Computed values

With optB88-vdW//rev-vdW-DF2, we obtain for the reaction Al(CH3CH(CH2)CH3)3* → Al(CH3CH(CH2)CH3)2* + CH3CH(CH2)CH3* on Al-terminated θ-CuAl2(001) precovered with 15.9 Al per nm² (1.83 nm² cell) (remark: the same calculation in rev-vdW-DF2 missed its lab check on clean surfaces' barriers; the surface itself rearranges; no saddle was found on the path) an E_max(proposed path) − E(gas-phase reactant) of -1.57 eV. Calculations on the 180° domain wall on (010) in polar orthorhombic (Pca21) Hf0.5Zr0.5O2 (with the tetragonal pattern reversed and the polar layers shifted by half a cell, cations ordered in planes that alternate along c) with LDA on r2SCAN+rVV10 geometries (remark: not checked against measurements) yield an EDW of 360.1 mJ/m² and a barrier for rigid one-step wall motion, O staying in its cation tetrahedron of 394.1 mJ/m². Calculations on HfSn (No. 198) (r2SCAN-optimized geometry) with r2SCAN + SOC (remark: the lattice has imaginary phonons at 295 K in one or more functionals) yield a Sharvin conductance per unit area through the (001) plane of 0.455 ×10¹⁵ S/m², a Sharvin conductance per unit area through the (110) plane of 0.457 ×10¹⁵ S/m² and a Sharvin conductance per unit area through the (111) plane of 0.460 ×10¹⁵ S/m². With r2SCAN molecular dynamics, we obtain for the recoil ejection of H from the surface of β-Si3N4(0001) with 6.0 OH and 6.0 NH per nm² (kick along the outward normal to the H atom, which has 1 H-O bond to the surface and lies 0.07 Å below the highest atom, 1.50 nm² cell at 0 K) (remark: not checked against measurements) a recoil energy at the ejection threshold of 7.31 eV and a threshold recoil energy / frozen-atom removal energy of 1.42. Calculations on an In atom (bonded to 6 O; to 5 O without the defect; 2.82 Å from the defect) at interstitial H (charge -1; as a hydroxyl; nearest metals In at 2.6 Å, In at 2.8 Å, In at 2.8 Å, In at 2.9 Å and Ga at 3.0 Å) in amorphous In-Ga oxide (In:Ga = 3:1) with DFT-r2SCAN (remark: such values missed their lab check, which had only other elements; a learned potential made the glass; the structure isn't a minimum in HSE06; it may ionize in a larger cell; metals trap two of the electrons, and in HSE06 such forms are almost never as stable as charge +1; includes a lasting rearrangement of the glass) yield a ¹¹⁵In quadrupolar coupling constant C_Q of -53 MHz and a quadrupole asymmetry parameter η of 0.57. With DFT-PBEsol, we obtain for (Mg, Zr)-codoped w-AlN with Mg on 8.33% and Zr on 8.33% of cation sites (zero external stress, single Al40Mg4Zr4N48 SQS cell, concerted ferroelectric switching via layered hexagonal geometry) (remark: the same calculation in r2SCAN+rVV10 missed its lab check; real films switch at far lower fields) an ideal coercive field from the steepest point of the switching energy profile, forward of 18.2 MV/cm and an intrinsic coercive field from max. dE/dP along the path, backward switching of 17.3 MV/cm. With transition-state theory on r2SCAN+rVV10, we obtain for the reaction O-H* + MoCl5 → O-MoCl4* + HCl at a full inhibitor layer of aniline (bound by aniline + OH* → C6H6N* + H2O; 4.5 per nm²), less one molecule per cell, on amorphous Al2O3 with 7.2 OH per nm² (1.11 nm² cell, gas at 10 Pa) (remark: not checked against measurements; a surface atom is drawn up, over an unknown barrier; an unconfirmed saddle; one patch of a glass that a learned potential made; the slab has a lower form; with estimated vibrations) a log10 of the net turnover frequency in s⁻¹ at 250 °C, neglecting competing reactions of -14.3, a log10 of the net turnover frequency in s⁻¹ at 400 °C, neglecting competing reactions of -11.6 and a log10 of the net turnover frequency in s⁻¹ at 550 °C, neglecting competing reactions of -9.9. With r2SCAN+rVV10, we obtain for (Li, Ti)-codoped w-GaN with Li on 2.08% and Ti on 4.17% of cation sites (fully relaxed, single Ga45Ti2LiN48 SQS) (remark: not checked against measurements) a squared thickness-mode coupling factor k_t² of 1.8 %.